First-principles data

- MoGeO4 [I41md], (110) face, 6.8 Å thick film: DFT-PBEsol calculated direct band gap 0.742 eV
- CoPd3Zr2Si4 [C222]: MS-B86bl magnetic moment 0.13 μB/atom
- Sr2Rh4Sn3Bi [P-4m2], neutral point defect v_Sn (4-fold site), simulation box of 30 atoms: hybrid DFT (HSE06) density of electronic states g(E) within roughly 0.4 eV on either side of the Fermi level 0.459 states/eV per atom
- Ag3Cu4 [R-3m], (11-20) face, 4.1 Å thick film: DFT-PBEsol (remark: doubtful: the k-mesh, or the interpolation on it, may be too coarse) density of electronic states g(E) within roughly 0.2 eV on either side of the Fermi level 0.269 states/eV per atom
- NiB2SiO6 [R-3], point defect Bi_Ni, 1 out of 7: r2SCAN+rVV10 total spin moment ms of the cell 11 μ_B, maximum atom-resolved spin moment 1.620 μ_B
- TiAuAl [I4mm]: DFT (r2SCAN) unit cell dimension a 2.941 Å, unit-cell parameter c 11.21 Å, crystal density 9.309 g cm⁻³, average nearest-neighbor distance 2.747 Å, minimum interatomic distance 2.736 Å
- RhCo4 [I4/mmm]: BEEF-vdW density of electronic states g(E) within roughly 0.2 eV on either side of the Fermi level 1.226 states/eV per atom, DOS spin polarization near EF -54.21 %, maximum atom-resolved spin moment 1.697 μ_B
- Sc2HfB6 [P6/mmm], neutral point defect v_B, 27 atoms per supercell, pure elements as reference: r2SCAN+SOC formation energy E_f 3.80 eV
- Ca2AgAl7 [C222], Cd substituting for Al (site 4 of 5), 1 in 21: DFT-PBEsol substitutional energy -0.01 eV
- PtTe5 [Cmmm], point defect Pd_Pt, 1 out of 6: PET-OMat-S (machine-learned potential) substitutional energy 0.13 eV
- Ca2Mg3Ir [P63/mmc]: hybrid DFT (HSE06) (remark: doubtful: it includes the strain energy of another functional's geometry) ΔEf -0.21 eV/atom
- Mn3Ge [P63/mmc], point defect Be_Ge, x_Be = 25%: hybrid DFT (HSE06) density of electronic states g(E) within roughly 0.4 eV on either side of the Fermi level 0.487 states/eV per atom, DOS spin polarization near EF -49.52 %, total spin moment ms of the cell 50.31 μ_B, maximum atom-resolved spin moment 4.295 μ_B
- Ga2TeSe [Pnma], nanosheet, 1-layer: PBEsol+D3 energy of cleavage 0.30 J m⁻²
- CaC6 [P63/mmc], point defect Zr_Ca, 1 out of 8: AM05 density of electronic states g(E) within roughly 0.4 eV on either side of the Fermi level 0.185 states/eV per atom
- ScNi2Sb [P63/mmc], (10-10) face, 10.9 Å thick film: hybrid DFT (HSE06) workfunction 3.42 eV
- D019 Co3Pt [P63/mmc], neutral B interstitial, 24-atom cell, from the pure elements: DFT (r2SCAN) (remark: doubtful: it includes the strain energy of another functional's geometry) formation energy E_f 1.55 eV